Simulation summary

r²SCAN+rVV10 gives KPrGeSe4 [P21] a modulus of the germanium nuclear quadrupole coupling e²Qq/h of 10.8 MHz and a highest Ge NQR frequency of 1.73 MHz.